Calculated properties

As3Ni2 (No. 167)
functional: r²SCAN
free-carrier plasma energy without interband screening: 3.65 eV
minimum principal-axis bare plasma energy ħω_p,min: 3.51 eV
ħω of the lowest plasmon: 19.73 eV
LSPR quality factor −ε′/ε″ (λ = 633 nm): 0.07
solar absorptance of an opaque sample: 37 %
T_lum (film thickness 10 nm): 16 %

Au4La3Zn2 (No. 38)
functional: r²SCAN
free-carrier plasma energy without interband screening: 3.79 eV
minimum principal-axis bare plasma energy ħω_p,min: 3.63 eV
ħω of the lowest plasmon: 11.81 eV
LSPR quality factor −ε′/ε″ (λ = 633 nm): 0.61
solar absorptance of an opaque sample: 38 %
T_lum (film thickness 10 nm): 32 %

InPd4 (No. 12)
functional: r²SCAN
free-carrier plasma energy without interband screening: 4.74 eV
minimum principal-axis bare plasma energy ħω_p,min: 4.17 eV
LSPR quality factor −ε′/ε″ (λ = 633 nm): 0.58
solar absorptance of an opaque sample: 34 %
T_lum (film thickness 10 nm): 29 %
hyperbolic bandwidth: 0.00 eV

IrSi3Y3 (No. 12)
functional: r²SCAN
free-carrier plasma energy without interband screening: 2.17 eV
minimum principal-axis bare plasma energy ħω_p,min: 1.95 eV
ħω of the lowest plasmon: 16.18 eV
solar absorptance of an opaque sample: 53 %
T_lum (film thickness 10 nm): 33 %
hyperbolic bandwidth: 0.00 eV

AlY2Zn6 (No. 12)
functional: r²SCAN
free-carrier plasma energy without interband screening: 4.90 eV
minimum principal-axis bare plasma energy ħω_p,min: 4.44 eV
ħω of the lowest plasmon: 13.40 eV
LSPR quality factor −ε′/ε″ (λ = 633 nm): 0.24
solar absorptance of an opaque sample: 35 %
T_lum (film thickness 10 nm): 24 %

Mg2Pt3Sn2 (No. 160)
functional: r²SCAN
free-carrier plasma energy without interband screening: 5.30 eV
minimum principal-axis bare plasma energy ħω_p,min: 4.74 eV
ħω of the lowest plasmon: 15.42 eV
LSPR quality factor −ε′/ε″ (λ = 633 nm): 0.55
solar absorptance of an opaque sample: 37 %
T_lum (film thickness 10 nm): 38 %

Y6C2NSe3 (C2/m)
functional: r²SCAN
free-carrier plasma energy without interband screening: 3.18 eV
minimum principal-axis bare plasma energy ħω_p,min: 2.80 eV
ħω of the lowest plasmon: 1.13 eV
energy width of the transparent range above the plasmon: 0.49 eV
solar absorptance of an opaque sample: 68 %
T_lum (film thickness 10 nm): 52 %

As2HfRh7 (No. 139)
functional: r²SCAN
free-carrier plasma energy without interband screening: 3.98 eV
minimum principal-axis bare plasma energy ħω_p,min: 2.81 eV
ħω of the lowest plasmon: 19.07 eV
solar absorptance of an opaque sample: 40 %
T_lum (film thickness 10 nm): 19 %
hyperbolic bandwidth: 0.00 eV

NiPtTe2 (P3m1)
functional: r²SCAN+rVV10
free-carrier plasma energy without interband screening: 4.81 eV
minimum principal-axis bare plasma energy ħω_p,min: 3.34 eV
ħω of the lowest plasmon: 17.78 eV
LSPR quality factor −ε′/ε″ (λ = 633 nm): 0.25
solar absorptance of an opaque sample: 44 %
T_lum (film thickness 10 nm): 35 %

CoInNiZr (No. 216)
functional: r²SCAN
free-carrier plasma energy without interband screening: 3.26 eV
ħω of the lowest plasmon: 14.16 eV
LSPR quality factor −ε′/ε″ (λ = 633 nm): 0.10
solar absorptance of an opaque sample: 51 %
T_lum (film thickness 10 nm): 31 %
average interband ε₂ between 800 and 2500 nm: 15

Cu3Ga (No. 221)
functional: r²SCAN
free-carrier plasma energy without interband screening: 8.96 eV
ħω of the lowest plasmon: 15.53 eV
LSPR quality factor −ε′/ε″ (λ = 633 nm): 0.75
solar absorptance of an opaque sample: 21 %
T_lum (film thickness 10 nm): 29 %
average interband ε₂ between 800 and 2500 nm: 11

Y3Rh7P4 (C2/m)
functional: r²SCAN
free-carrier plasma energy without interband screening: 2.81 eV
minimum principal-axis bare plasma energy ħω_p,min: 2.54 eV
ħω of the lowest plasmon: 18.41 eV
solar absorptance of an opaque sample: 47 %
T_lum (film thickness 10 nm): 24 %
hyperbolic bandwidth: 0.00 eV

AgAlMg (No. 62)
functional: r²SCAN
free-carrier plasma energy without interband screening: 5.83 eV
minimum principal-axis bare plasma energy ħω_p,min: 5.38 eV
ħω of the lowest plasmon: 10.63 eV
LSPR quality factor −ε′/ε″ (λ = 633 nm): 0.16
solar absorptance of an opaque sample: 30 %
T_lum (film thickness 10 nm): 15 %

LaNi2Si (No. 166)
functional: r²SCAN
free-carrier plasma energy without interband screening: 4.97 eV
minimum principal-axis bare plasma energy ħω_p,min: 3.20 eV
ħω of the lowest plasmon: 13.68 eV
LSPR quality factor −ε′/ε″ (λ = 633 nm): 0.44
solar absorptance of an opaque sample: 40 %
T_lum (film thickness 10 nm): 33 %

Au2Pd (No. 12)
functional: r²SCAN
free-carrier plasma energy without interband screening: 6.47 eV
minimum principal-axis bare plasma energy ħω_p,min: 6.28 eV
LSPR quality factor −ε′/ε″ (λ = 633 nm): 0.41
solar absorptance of an opaque sample: 35 %
T_lum (film thickness 10 nm): 29 %
average interband ε₂ between 800 and 2500 nm: 19

Ba2Mg5Zn12 (No. 166)
functional: r²SCAN
free-carrier plasma energy without interband screening: 3.33 eV
minimum principal-axis bare plasma energy ħω_p,min: 3.14 eV
ħω of the lowest plasmon: 10.87 eV
LSPR quality factor −ε′/ε″ (λ = 633 nm): 0.83
solar absorptance of an opaque sample: 26 %
T_lum (film thickness 10 nm): 21 %

Ga4PdSr2Zn3 (No. 115)
functional: r²SCAN
free-carrier plasma energy without interband screening: 5.45 eV
minimum principal-axis bare plasma energy ħω_p,min: 4.02 eV
ħω of the lowest plasmon: 12.25 eV
LSPR quality factor −ε′/ε″ (λ = 633 nm): 0.95
solar absorptance of an opaque sample: 32 %
T_lum (film thickness 10 nm): 34 %

AuBa4In2 (No. 139)
functional: r²SCAN
free-carrier plasma energy without interband screening: 2.62 eV
minimum principal-axis bare plasma energy ħω_p,min: 1.67 eV
ħω of the lowest plasmon: 8.69 eV
LSPR quality factor −ε′/ε″ (λ = 633 nm): 0.48
solar absorptance of an opaque sample: 43 %
T_lum (film thickness 10 nm): 43 %

HfTiSi2 (Pmn21)
functional: r²SCAN
free-carrier plasma energy without interband screening: 2.58 eV
ħω of the lowest plasmon: 18.91 eV
solar absorptance of an opaque sample: 45 %
T_lum (film thickness 10 nm): 27 %
hyperbolic bandwidth: 0.00 eV
average interband ε₂ between 800 and 2500 nm: 40

Fe2Ni2Cu (C2/m)
functional: r²SCAN
free-carrier plasma energy without interband screening: 6.50 eV
minimum principal-axis bare plasma energy ħω_p,min: 6.43 eV
ħω of the lowest plasmon: 11.78 eV
LSPR quality factor −ε′/ε″ (λ = 633 nm): 0.25
solar absorptance of an opaque sample: 33 %
T_lum (film thickness 10 nm): 20 %

Pd2SrZn5 (No. 71)
functional: r²SCAN
free-carrier plasma energy without interband screening: 5.70 eV
minimum principal-axis bare plasma energy ħω_p,min: 5.26 eV
ħω of the lowest plasmon: 6.52 eV
LSPR quality factor −ε′/ε″ (λ = 633 nm): 1.8
solar absorptance of an opaque sample: 21 %
T_lum (film thickness 10 nm): 35 %

Ca2GaGe4Rh3 (No. 115)
functional: r²SCAN
free-carrier plasma energy without interband screening: 4.60 eV
minimum principal-axis bare plasma energy ħω_p,min: 2.78 eV
ħω of the lowest plasmon: 15.21 eV
LSPR quality factor −ε′/ε″ (λ = 633 nm): 0.52
solar absorptance of an opaque sample: 37 %
T_lum (film thickness 10 nm): 37 %

AuCu4Pd5 (No. 123)
functional: r²SCAN
free-carrier plasma energy without interband screening: 5.73 eV
minimum principal-axis bare plasma energy ħω_p,min: 5.30 eV
LSPR quality factor −ε′/ε″ (λ = 633 nm): 0.44
solar absorptance of an opaque sample: 36 %
T_lum (film thickness 10 nm): 26 %
hyperbolic bandwidth: 0.00 eV

V2WMoC3 (Cm)
functional: r²SCAN
free-carrier plasma energy without interband screening: 4.22 eV
minimum principal-axis bare plasma energy ħω_p,min: 3.50 eV
solar absorptance of an opaque sample: 40 %
T_lum (film thickness 10 nm): 21 %
hyperbolic bandwidth: 0.00 eV
average interband ε₂ between 800 and 2500 nm: 47

Bi2LaPd2 (No. 11)
functional: r²SCAN+rVV10
free-carrier plasma energy without interband screening: 3.71 eV
minimum principal-axis bare plasma energy ħω_p,min: 2.96 eV
ħω of the lowest plasmon: 11.16 eV
solar absorptance of an opaque sample: 44 %
T_lum (film thickness 10 nm): 28 %
hyperbolic bandwidth: 0.00 eV

BIrSr (No. 64)
functional: r²SCAN
free-carrier plasma energy without interband screening: 2.55 eV
minimum principal-axis bare plasma energy ħω_p,min: 1.32 eV
ħω of the lowest plasmon: 10.91 eV
solar absorptance of an opaque sample: 52 %
T_lum (film thickness 10 nm): 37 %
hyperbolic bandwidth: 0.00 eV

AlC2SbSc4 (No. 187)
functional: r²SCAN
free-carrier plasma energy without interband screening: 4.40 eV
minimum principal-axis bare plasma energy ħω_p,min: 0.45 eV
ħω of the lowest plasmon: 13.97 eV
LSPR quality factor −ε′/ε″ (λ = 633 nm): 0.17
solar absorptance of an opaque sample: 46 %
T_lum (film thickness 10 nm): 39 %

Ti2Pd8Zn (C2/m)
functional: r²SCAN
free-carrier plasma energy without interband screening: 3.16 eV
minimum principal-axis bare plasma energy ħω_p,min: 3.00 eV
ħω of the lowest plasmon: 9.07 eV
solar absorptance of an opaque sample: 38 %
T_lum (film thickness 10 nm): 15 %
hyperbolic bandwidth: 0.00 eV

GeTi3 (No. 221)
functional: r²SCAN
free-carrier plasma energy without interband screening: 3.61 eV
ħω of the lowest plasmon: 17.52 eV
solar absorptance of an opaque sample: 39 %
T_lum (film thickness 10 nm): 24 %
average interband ε₂ between 800 and 2500 nm: 51

Bi2InO6 (No. 150)
functional: r²SCAN
free-carrier plasma energy without interband screening: 2.34 eV
minimum principal-axis bare plasma energy ħω_p,min: 1.97 eV
ħω of the lowest plasmon: 1.18 eV
energy width of the transparent range above the plasmon: 0.23 eV
solar absorptance of an opaque sample: 74 %
T_lum (film thickness 10 nm): 72 %

As2P3Sc6Te (No. 12)
functional: r²SCAN
free-carrier plasma energy without interband screening: 3.20 eV
minimum principal-axis bare plasma energy ħω_p,min: 2.94 eV
ħω of the lowest plasmon: 17.45 eV
onset of interband transitions: 0.69 eV
solar absorptance of an opaque sample: 61 %
T_lum (film thickness 10 nm): 34 %

BiMgRh2 (No. 123)
functional: r²SCAN
free-carrier plasma energy without interband screening: 5.65 eV
minimum principal-axis bare plasma energy ħω_p,min: 4.49 eV
ħω of the lowest plasmon: 15.80 eV
solar absorptance of an opaque sample: 41 %
T_lum (film thickness 10 nm): 21 %
hyperbolic bandwidth: 0.00 eV